At the HSE06 level, GdZnAsO (space group P4/nmm) shows a largest spin moment on one atom of 6.848 μB.